DFT results

According to SevenNet-l3i5+D3(BJ) (machine-learned potential), InBr$_2$Cl in C2 has an ω$_{max}$(Γ) of the simulation cell of 231.7 1/cm and a mixing enthalpy with respect to C2/m InCl$_3$ and C2/m InBr$_3$ of 2.080 meV atom⁻¹.
At the PET-OMat-S (machine-learned potential) level, TiPtZn in P4mm shows a K$_0$ of 136 GPa.
At the r2SCAN meta-GGA level, monoclinic Ag2ZnTiS3Te in Cm shows an avg. NN distance at the Ti site (4 neighbors) of 2.373 Å.
According to SOGGA, TiPtRu$_2$ in P4/mmm has a density of states within about 0.2 eV of the Fermi energy of 1.008 states/eV per atom, a mean Fermi velocity ⟨v$_F$⟩ of 4.133 10⁵ m/s, a Voigt–Reuss–Hill shear modulus of 151.2 GPa, a Hill Young's modulus E$_H$ of 385.7 GPa, a stiffness matrix element C11 of 420.8 GPa and a stiffness matrix element C12 of 218.0 GPa.
According to DFT-LDA, VSn in P2$_1$3 has a density of states within about 0.2 eV of the Fermi energy of 0.695 states/eV per atom and an energy difference ΔE with respect to the P6/mmm phase of 131.6 meV atom⁻¹.
At the HSE06+D3 level, TeSe$_2$ in C2 (-1% uniaxial strain along [010]) shows a calculated minimum vertical band gap of 1.782 eV, a ΔE vs. the undeformed cell of 0.143 meV atom⁻¹ and a uniaxial stress (tension positive) of -0.132 GPa.
According to DFT (PBEsol), Cu in Fm-3m (+2% uniaxial strain along [110], other dimensions held) has a density of states within about 0.2 eV of the Fermi energy of 0.303 states/eV per atom, a mean Fermi velocity ⟨v$_F$⟩ of 10.79 10⁵ m/s, an intraband plasma frequency ω$_p$ (isotropic average) of 8.970 eV, a ρ × λ (directional average) of 6.632 10⁻¹⁶ Ω m², a ΔE vs. the undeformed cell of 3.517 meV atom⁻¹ and a uniaxial stress (tension positive) of 4.899 GPa. Measurements on unstrained Cu (Fm-3m) find a plasma energy of 8.76 eV (Drude fit to optical data).
At the GW (G0W0 from r2SCAN) level, Al4PAs3 in R3m shows a calculated minimum vertical band gap of 3.040 eV.